Task: estimate the scalar-relativistic CCSD(T) result for an isolated neutral Ti–V atom pair (lowest potential curve found, separated-atom asymptote set to zero) (remark: not checked against measurements).
Answer: E$_{int}$ at R = 0.6 Å 532.6 eV, E$_{int}$ at R = 0.7 Å 286.1 eV, E$_{int}$ at R = 0.8 Å 163.5 eV, E$_{int}$ at R = 0.9 Å 98.37 eV, E$_{int}$ at R = 1 Å 58.52 eV and E$_{int}$ at R = 1.1 Å 34.44 eV

Task: estimate the scalar-relativistic LDA result for an isolated pair of neutral Zn and Ge atoms (lowest electronic state found, relative to the separate atoms) (remark: not checked against measurements).
Answer: E$_{int}$ at R = 0.6 Å 830.3 eV, E$_{int}$ at R = 0.7 Å 480.2 eV, E$_{int}$ at R = 0.8 Å 287.3 eV, E$_{int}$ at R = 0.9 Å 168.9 eV, E$_{int}$ at R = 1 Å 100.1 eV and E$_{int}$ at R = 1.1 Å 60.95 eV

Task: estimate the scalar-relativistic r²SCAN result for an isolated pair of neutral Zr and Pb atoms (lowest electronic state found, relative to the separate atoms) (remark: not checked against measurements; r2SCAN's free Zr atom has a configuration that isn't the lowest in CCSD(T); lacks spin-orbit coupling, which matters here).
Answer: E$_{int}$ at R = 1.1 Å 189.3 eV, E$_{int}$ at R = 1.2 Å 126.4 eV, E$_{int}$ at R = 1.3 Å 85.56 eV, E$_{int}$ at R = 1.4 Å 58.26 eV, E$_{int}$ at R = 1.5 Å 39.44 eV and E$_{int}$ at R = 1.6 Å 26.34 eV

Task: estimate the scalar-relativistic Hartree-Fock result for an isolated pair of neutral Ca and Y atoms (lowest electronic state found, relative to the separate atoms) (remark: not checked against measurements).
Answer: E$_{int}$ at R = 2 Å 5.725 eV, E$_{int}$ at R = 2.2 Å 3.318 eV, E$_{int}$ at R = 2.4 Å 1.880 eV, E$_{int}$ at R = 2.6 Å 0.932 eV and E$_{int}$ at R = 2.8 Å 0.327 eV

Task: estimate the scalar-relativistic CCSD(T) result for an isolated pair of neutral Ar and Mo atoms (lowest electronic state found, relative to the separate atoms) (remark: not checked against measurements).
Answer: E$_{int}$ at R = 2.4 Å 0.837 eV, E$_{int}$ at R = 2.6 Å 0.446 eV, E$_{int}$ at R = 2.8 Å 0.241 eV, E$_{int}$ at R = 3 Å 0.128 eV, E$_{int}$ at R = 3.25 Å 0.051 eV and E$_{int}$ at R = 3.5 Å 0.013 eV

Task: estimate the scalar-relativistic LDA result for an isolated neutral Al–Cr atom pair (lowest potential curve found, separated-atom asymptote set to zero) (remark: not checked against measurements).
Answer: E$_{int}$ at R = 0.45 Å 887.1 eV, E$_{int}$ at R = 0.5 Å 653.5 eV, E$_{int}$ at R = 0.6 Å 382.8 eV, E$_{int}$ at R = 0.7 Å 242.7 eV, E$_{int}$ at R = 0.8 Å 158.1 eV and E$_{int}$ at R = 0.9 Å 100.7 eV

Task: estimate the scalar-relativistic LDA result for an isolated neutral He–Tc atom pair (lowest potential curve found, separated-atom asymptote set to zero) (remark: not checked against measurements).
Answer: E$_{int}$ at R = 0.07 Å 10159.0 eV, E$_{int}$ at R = 0.1 Å 5922.6 eV, E$_{int}$ at R = 0.125 Å 4094.2 eV, E$_{int}$ at R = 0.15 Å 2965.3 eV, E$_{int}$ at R = 0.2 Å 1730.9 eV and E$_{int}$ at R = 0.25 Å 1123.0 eV

Q: What does scalar-relativistic r²SCAN give for an isolated neutral Br–La atom pair (lowest potential curve found, separated-atom asymptote set to zero) (remark: not checked against measurements)?
A: The E$_{int}$ at R = 0.3 Å is 11394.8 eV, the E$_{int}$ at R = 0.35 Å is 7737.8 eV, the E$_{int}$ at R = 0.4 Å is 5292.4 eV, the E$_{int}$ at R = 0.45 Å is 3747.0 eV, the E$_{int}$ at R = 0.5 Å is 2750.1 eV and the E$_{int}$ at R = 0.6 Å is 1589.0 eV.

Task: estimate the scalar-relativistic r²SCAN result for an isolated pair of neutral Sr and Nb atoms (lowest electronic state found, relative to the separate atoms) (remark: not checked against measurements).
Answer: E$_{int}$ at R = 0.3 Å 9646.0 eV, E$_{int}$ at R = 0.35 Å 6452.6 eV, E$_{int}$ at R = 0.4 Å 4548.3 eV, E$_{int}$ at R = 0.45 Å 3291.6 eV, E$_{int}$ at R = 0.5 Å 2349.5 eV and E$_{int}$ at R = 0.6 Å 1285.8 eV

Q: What does scalar-relativistic LDA give for an isolated neutral Cr–Sb atom pair (lowest potential curve found, separated-atom asymptote set to zero) (remark: not checked against measurements)?
A: The E$_{int}$ at R = 0.7 Å is 612.3 eV, the E$_{int}$ at R = 0.8 Å is 378.6 eV, the E$_{int}$ at R = 0.9 Å is 246.1 eV, the E$_{int}$ at R = 1 Å is 162.0 eV, the E$_{int}$ at R = 1.1 Å is 106.0 eV and the E$_{int}$ at R = 1.2 Å is 69.07 eV.

Q: What does scalar-relativistic ωB97M-V give for an isolated neutral Mg–Pd atom pair (lowest potential curve found, separated-atom asymptote set to zero) (remark: not checked against measurements)?
A: The E$_{int}$ at R = 0.5 Å is 1064.3 eV, the E$_{int}$ at R = 0.6 Å is 604.1 eV, the E$_{int}$ at R = 0.7 Å is 363.5 eV, the E$_{int}$ at R = 0.8 Å is 228.3 eV, the E$_{int}$ at R = 0.9 Å is 146.6 eV and the E$_{int}$ at R = 1 Å is 94.32 eV.

Task: estimate the scalar-relativistic PBE0 result for an isolated neutral Ni–Rh atom pair (lowest potential curve found, separated-atom asymptote set to zero) (remark: not checked against measurements).
Answer: E$_{int}$ at R = 0.3 Å 8024.7 eV, E$_{int}$ at R = 0.35 Å 5390.2 eV, E$_{int}$ at R = 0.4 Å 3733.1 eV, E$_{int}$ at R = 0.45 Å 2669.3 eV, E$_{int}$ at R = 0.5 Å 1960.6 eV and E$_{int}$ at R = 0.6 Å 1029.9 eV

Q: What does scalar-relativistic r²SCAN give for an isolated pair of neutral Rb and Ba atoms (lowest electronic state found, relative to the separate atoms) (remark: not checked against measurements)?
A: The E$_{int}$ at R = 0.8 Å is 613.4 eV, the E$_{int}$ at R = 0.9 Å is 396.3 eV, the E$_{int}$ at R = 1 Å is 268.9 eV, the E$_{int}$ at R = 1.1 Å is 188.0 eV, the E$_{int}$ at R = 1.2 Å is 133.6 eV and the E$_{int}$ at R = 1.3 Å is 95.34 eV.

Q: What does scalar-relativistic Hartree-Fock give for an isolated neutral O–Cu atom pair (lowest potential curve found, separated-atom asymptote set to zero) (remark: not checked against measurements)?
A: The E$_{int}$ at R = 0.125 Å is 11086.1 eV, the E$_{int}$ at R = 0.15 Å is 7988.4 eV, the E$_{int}$ at R = 0.2 Å is 4518.6 eV, the E$_{int}$ at R = 0.25 Å is 2807.8 eV, the E$_{int}$ at R = 0.3 Å is 1879.6 eV and the E$_{int}$ at R = 0.35 Å is 1312.0 eV.

Task: estimate the scalar-relativistic Hartree-Fock result for an isolated pair of neutral Mg and Bi atoms (lowest electronic state found, relative to the separate atoms) (remark: not checked against measurements; lacks spin-orbit coupling, which matters here).
Answer: E$_{int}$ at R = 1.6 Å 15.23 eV, E$_{int}$ at R = 1.8 Å 8.034 eV, E$_{int}$ at R = 2 Å 4.221 eV, E$_{int}$ at R = 2.2 Å 2.209 eV, E$_{int}$ at R = 2.4 Å 0.908 eV and E$_{int}$ at R = 2.6 Å 0.283 eV

Q: What does scalar-relativistic CCSD(T) give for an isolated neutral Ar–Ti atom pair (lowest potential curve found, separated-atom asymptote set to zero) (remark: not checked against measurements)?
A: The E$_{int}$ at R = 1.2 Å is 40.55 eV, the E$_{int}$ at R = 1.3 Å is 28.29 eV, the E$_{int}$ at R = 1.4 Å is 19.76 eV, the E$_{int}$ at R = 1.5 Å is 13.77 eV, the E$_{int}$ at R = 1.6 Å is 9.547 eV and the E$_{int}$ at R = 1.8 Å is 4.540 eV.

Q: What does scalar-relativistic MP2 give for an isolated neutral Tc–Hg atom pair (lowest potential curve found, separated-atom asymptote set to zero) (remark: not checked against measurements)?
A: The E$_{int}$ at R = 0.4 Å is 7829.6 eV, the E$_{int}$ at R = 1 Å is 275.7 eV, the E$_{int}$ at R = 1.1 Å is 175.8 eV, the E$_{int}$ at R = 1.2 Å is 114.7 eV, the E$_{int}$ at R = 1.3 Å is 76.16 eV and the E$_{int}$ at R = 1.4 Å is 51.23 eV.

Q: What does scalar-relativistic CCSD(T) give for an isolated neutral Fe–Rh atom pair (lowest potential curve found, separated-atom asymptote set to zero) (remark: not checked against measurements)?
A: The E$_{int}$ at R = 1.3 Å is 21.69 eV, the E$_{int}$ at R = 1.4 Å is 12.58 eV and the E$_{int}$ at R = 1.6 Å is 3.059 eV.

Q: What does scalar-relativistic MP2 give for an isolated pair of neutral Si and Rb atoms (lowest electronic state found, relative to the separate atoms) (remark: not checked against measurements)?
A: The E$_{int}$ at R = 0.3 Å is 3930.3 eV, the E$_{int}$ at R = 0.35 Å is 2689.8 eV, the E$_{int}$ at R = 0.4 Å is 1928.1 eV, the E$_{int}$ at R = 0.45 Å is 1431.4 eV, the E$_{int}$ at R = 0.5 Å is 1073.3 eV and the E$_{int}$ at R = 0.6 Å is 605.5 eV.

Q: What does scalar-relativistic CCSD(T) give for an isolated neutral Hg–Pb atom pair (lowest potential curve found, separated-atom asymptote set to zero) (remark: not checked against measurements; lacks spin-orbit coupling, which matters here)?
A: The E$_{int}$ at R = 2 Å is 5.475 eV, the E$_{int}$ at R = 2.2 Å is 1.924 eV, the E$_{int}$ at R = 2.4 Å is 0.435 eV, the E$_{int}$ at R = 2.6 Å is -0.145 eV and the E$_{int}$ at R = 2.8 Å is -0.330 eV.

Q: What does scalar-relativistic PBE0 give for an isolated pair of neutral P and Au atoms (lowest electronic state found, relative to the separate atoms) (remark: not checked against measurements)?
A: The E$_{int}$ at R = 2 Å is -2.112 eV.

Task: estimate the scalar-relativistic Hartree-Fock result for an isolated pair of neutral S and Sr atoms (lowest electronic state found, relative to the separate atoms) (remark: not checked against measurements).
Answer: E$_{int}$ at R = 1.8 Å 5.410 eV, E$_{int}$ at R = 2 Å 1.132 eV and E$_{int}$ at R = 2.2 Å -0.839 eV

Task: estimate the scalar-relativistic Hartree-Fock result for an isolated pair of neutral B and Ba atoms (lowest electronic state found, relative to the separate atoms) (remark: not checked against measurements).
Answer: E$_{int}$ at R = 1 Å 67.46 eV, E$_{int}$ at R = 1.1 Å 45.25 eV, E$_{int}$ at R = 1.2 Å 30.28 eV, E$_{int}$ at R = 1.3 Å 20.46 eV, E$_{int}$ at R = 1.4 Å 14.00 eV and E$_{int}$ at R = 1.5 Å 9.763 eV

Q: What does scalar-relativistic PBE0 give for an isolated neutral Rh–Ba atom pair (lowest potential curve found, separated-atom asymptote set to zero) (remark: not checked against measurements)?
A: The E$_{int}$ at R = 0.35 Å is 9186.5 eV, the E$_{int}$ at R = 0.4 Å is 6368.8 eV, the E$_{int}$ at R = 0.45 Å is 4601.5 eV, the E$_{int}$ at R = 0.5 Å is 3404.1 eV, the E$_{int}$ at R = 0.6 Å is 1916.8 eV and the E$_{int}$ at R = 0.7 Å is 1108.1 eV.

Task: estimate the scalar-relativistic PBE0 result for an isolated neutral Si–Bi atom pair (lowest potential curve found, separated-atom asymptote set to zero) (remark: not checked against measurements; lacks spin-orbit coupling, which matters here).
Answer: E$_{int}$ at R = 1 Å 144.7 eV, E$_{int}$ at R = 1.1 Å 94.27 eV, E$_{int}$ at R = 1.2 Å 62.44 eV, E$_{int}$ at R = 1.3 Å 41.53 eV, E$_{int}$ at R = 1.4 Å 27.34 eV and E$_{int}$ at R = 1.5 Å 17.51 eV

Task: estimate the scalar-relativistic PBE0 result for an isolated pair of neutral As and La atoms (lowest electronic state found, relative to the separate atoms) (remark: not checked against measurements).
Answer: E$_{int}$ at R = 0.3 Å 10808.8 eV, E$_{int}$ at R = 0.35 Å 7337.1 eV, E$_{int}$ at R = 0.4 Å 5045.2 eV, E$_{int}$ at R = 0.45 Å 3550.4 eV, E$_{int}$ at R = 0.5 Å 2587.8 eV and E$_{int}$ at R = 0.6 Å 1472.7 eV

Q: What does scalar-relativistic r²SCAN give for an isolated neutral In–Os atom pair (lowest potential curve found, separated-atom asymptote set to zero) (remark: not checked against measurements; lacks spin-orbit coupling, which matters here)?
A: The E$_{int}$ at R = 1.1 Å is 182.2 eV, the E$_{int}$ at R = 1.2 Å is 118.2 eV, the E$_{int}$ at R = 1.3 Å is 76.88 eV, the E$_{int}$ at R = 1.4 Å is 50.13 eV, the E$_{int}$ at R = 1.5 Å is 32.74 eV and the E$_{int}$ at R = 1.6 Å is 20.90 eV.

Q: What does scalar-relativistic LDA give for an isolated neutral Fe–Tc atom pair (lowest potential curve found, separated-atom asymptote set to zero) (remark: not checked against measurements)?
A: The E$_{int}$ at R = 0.25 Å is 11298.5 eV, the E$_{int}$ at R = 0.3 Å is 7298.0 eV, the E$_{int}$ at R = 0.35 Å is 4879.6 eV, the E$_{int}$ at R = 0.4 Å is 3396.9 eV, the E$_{int}$ at R = 0.45 Å is 2422.1 eV and the E$_{int}$ at R = 0.5 Å is 1769.8 eV.

Task: estimate the scalar-relativistic ωB97M-V result for an isolated neutral Cl–Pb atom pair (lowest potential curve found, separated-atom asymptote set to zero) (remark: not checked against measurements; lacks spin-orbit coupling, which matters here).
Answer: E$_{int}$ at R = 1.6 Å 12.27 eV, E$_{int}$ at R = 1.8 Å 2.778 eV, E$_{int}$ at R = 2 Å -1.520 eV and E$_{int}$ at R = 2.2 Å -3.271 eV

Q: What does scalar-relativistic Hartree-Fock give for an isolated pair of neutral As and Pb atoms (lowest electronic state found, relative to the separate atoms) (remark: not checked against measurements)?
A: The E$_{int}$ at R = 0.35 Å is 9325.4 eV, the E$_{int}$ at R = 0.4 Å is 6445.3 eV, the E$_{int}$ at R = 0.45 Å is 4559.5 eV, the E$_{int}$ at R = 0.5 Å is 3251.2 eV, the E$_{int}$ at R = 0.6 Å is 1735.0 eV and the E$_{int}$ at R = 0.7 Å is 1004.3 eV.

Task: estimate the scalar-relativistic PBE0 result for an isolated neutral B–V atom pair (lowest potential curve found, separated-atom asymptote set to zero) (remark: not checked against measurements).
Answer: E$_{int}$ at R = 0.1 Å 8466.8 eV, E$_{int}$ at R = 0.125 Å 5946.1 eV, E$_{int}$ at R = 0.15 Å 4386.4 eV, E$_{int}$ at R = 0.2 Å 2587.6 eV, E$_{int}$ at R = 0.25 Å 1622.1 eV and E$_{int}$ at R = 0.3 Å 1066.3 eV

Q: What does scalar-relativistic LDA give for an isolated neutral Ca–Sc atom pair (lowest potential curve found, separated-atom asymptote set to zero) (remark: not checked against measurements)?
A: The E$_{int}$ at R = 0.2 Å is 8102.8 eV, the E$_{int}$ at R = 0.25 Å is 5168.1 eV, the E$_{int}$ at R = 0.3 Å is 3399.9 eV, the E$_{int}$ at R = 0.35 Å is 2327.5 eV, the E$_{int}$ at R = 0.4 Å is 1641.8 eV and the E$_{int}$ at R = 0.45 Å is 1189.2 eV.